Computed values

r2SCAN meta-GGA predicts that Co5Ge3(10-11) (P63/mcm) (film thickness 5.6 Å) has a work function of 4.44 eV.